LAK on r2SCAN geometries predicts that an O atom (bonded to 1 In, 2 Ga and 1 Zn; 3.32 Å from the defect) at two interstitial H from a split H2 (charge 0; as one H on metal and a hydroxyl; the metals nearest to either H are Zn at 1.7 Å, Zn at 1.8 Å, Zn at 2.2 Å, In at 2.6 Å and In at 2.8 Å) in amorphous indium gallium zinc oxide with an atomic ratio of In:Ga:Zn = 2:1:3 (remark: such values missed their lab check; a learned potential made the glass) has a ¹⁷O NMR quadrupolar coupling parameter C_Q of 3.48 MHz.
HSE06 + one-dimensional multiphonon theory gives Zn at the Ge position (ZnGe) in rutile GeO$_2$ (total magnetic moment 2 μB for q = 0 and 1 μB for q = -1, metastable configuration at q = 0) (remark: a real capture probably passes through an excited state; from an extrapolated curve; near or past the s-wave limit, so it only shows fast capture; such values missed their lab check badly, and real capture can be far faster) a direct multiphonon hole capture cross-section at 300 K, charge state -1 of 7.2e-14 cm², a direct multiphonon hole capture cross-section at 150 K, charge state -1 of 7e-14 cm², a direct multiphonon hole capture cross-section at 450 K, charge state -1 of 7.9e-14 cm², a hole capture coefficient C$_p$ at 300 K by direct multiphonon capture, initial charge state -1 of 7.5e-07 cm³/s and an E$_a$(σ$_p$) near 300 K, q = -1 before capture of 0.01 eV.
PBEsol at r2SCAN's lattice predicts that a complex of F at the O position and Y at the Hf position (FO–YHf) in zircon-type HfSiO$_4$ (charge state 0, Cs symmetry) has a fluorine–silicon bond distance in the defect center of 1.664 Å.
r²SCAN predicts that hydrogen interstitial defect in amorphous In-Sn-Zn oxide of metal composition In:Sn:Zn = 1:1:1 (remark: a learned potential made the glass; not checked against measurements; the RPA puts such levels lower in energy) has a standard deviation among samples of the +1/-1 charge-state transition level, taking the energetically most favourable site for each charge and only hydridic H at charge -1 of 0.14 eV.
RPBE on r2SCAN geometries predicts that interstitial Os in HfN (Fm-3m) (remark: not checked against measurements; it pushes an atom of N off its site) has an Os defect formation energy (reference: elemental bulk Os) of 9.83 eV.
r2SCAN+rVV10 gives the reaction N-H* + MgCp2 → N-Mg(C5H5)* + CpH (first ligand exchange) on (101)-oriented alpha-cristobalite SiO$_2$ with a surface concentration of 4.9 NH$_2$/nm2 (calculated in a cell of 1.63 square nanometers) (remark: this method missed its lab check on barriers; the surface is metastable, as it has a lower form) a reaction barrier with respect to the adsorbed initial state of 0.86 eV, a barrier height measured from the separated reactants of -0.12 eV, a reverse barrier (from the adsorbed state) of 0.39 eV and an overall barrier height including desorption, max(E$_j$ − E$_i$) over all states i and later states j of 0.86 eV.
HSE06 ΔSCF on HSE06+D3(BJ) geometries gives an O atom (bonded to 3 Hf at 2.07 to 2.19 Å; 4.1 Å from the defect's centre; 3.0 Å into the amorphous HfO2 from the interface) at an O vacancy (charge +2; 1.5 Å into the amorphous HfO2 from the interface) in a stack of amorphous HfO2 on monolayer WSe2 (remark: atoms' shifts narrowly missed their lab check; one small model of the interface; includes a wider rearrangement of the stack) an oxygen 1s binding energy minus its average over the interior of the amorphous HfO$_2$ lacking the defect of 0.15 eV.
r2SCAN on HSE06 geometries gives F on O's site next to Ti on Ga's site in β-Ga2O3 (C2/m) (charge +1, spin 1/2, on the O site with 3 Ga at a mean 1.91 Å and the Ga site with 6 O at a mean 2.00 Å, about C1 symmetry, nucleus: Ti with 5 O at 1.95 to 2.14 Å and 1 F at 2.14 Å, part of the defect and with the most spin) (remark: not checked against measurements) a C$_Q$(⁴⁷Ti) of -30.0 MHz.
HSE06 on r2SCAN geometries predicts that an O atom (bonded to 3 In; 2.37 Å from the defect) at an O vacancy with one H 2.3 Å away (charge -1; as H on metal; the missing O was bonded to 3 In; the metals nearest to the vacant site are In at 1.3 Å, In at 2.0 Å, In at 2.5 Å, In at 3.7 Å and In at 3.8 Å) in amorphous In-Ga-O with In:Ga = 3:1 (remark: such values missed their lab check; a learned potential made the glass; the structure isn't a minimum in HSE06; it may ionize in a larger cell; metals trap two of the electrons, and in HSE06 such forms are almost never as stable as charge +1) has a ¹⁷O NMR quadrupolar coupling parameter C_Q of 4.01 MHz.
rev-vdW-DF2 predicts that the dissociation of adsorbed SiH$_3$Cl into adsorbed SiH$_3$ and Cl on I-covered, Si-terminated tetragonal MoSi$_2$(112) (5.6 I nm⁻²) (1.24 nm² of surface per periodic cell) (remark: not checked against measurements; the surface itself rearranges; the search may have missed a lower arrangement of the layer) has a reaction energy for separately adsorbed reactants and products of 0.12 eV.
r²SCAN gives vacancy-mediated Ta diffusion in Ni$_3$Si (nickel silicide) (Pm$\bar{3}$m, No. 221) (substitutional on the Ni site, paired with a Ni vacancy, chemical potentials limited by the elemental phases or spontaneous vacancy formation, competing compounds neglected) (remark: this method missed its lab check; an upper bound; diffusion in real samples may be far faster) a diffusion activation energy at the equilibrium vacancy concentration under Ni-rich conditions of 2.34 eV and a diffusion activation energy at the equilibrium vacancy concentration under Si-rich conditions of 1.76 eV.
RPBE on rescaled r2SCAN geometries predicts that S trapped at a vacancy of Ti in TiSi (Pnma) (remark: not checked against measurements) has a common logarithm of the vacancy content per matrix atom that puts half of the S in S–vacancy complexes at 100 °C of -38.2, a common logarithm of the vacancy content per matrix atom that puts half of the S in S–vacancy complexes at 400 °C of -21.4 and a common logarithm of the vacancy content per matrix atom that puts half of the S in S–vacancy complexes at 800 °C of -13.6.